[PET-OMat-S+D3(BJ) (machine-learned potential)] Mo2Se3Te in C2/m: bulk modulus = 54 GPa
[PET-OMAD-S (machine-learned potential)] PdAu2Cu2Zn2 in C2/m: bulk modulus = 148 GPa